DFT-PBEsol gives Al2GaAsSb2 (P3m1) a V/N of 26.9 Å^3/atom.

DFT-HSE06 gives GeSi7 (Pmm2) a computed lowest direct bandgap of 1.270 eV.

DFT-r2SCAN predicts that Zn5CdO6 (P31m) has an enthalpy of formation of -1.55 eV/atom.

DFT-HSE06 predicts that InPdTiMg (F-43m) has a V/N of 17.7 Å^3/atom.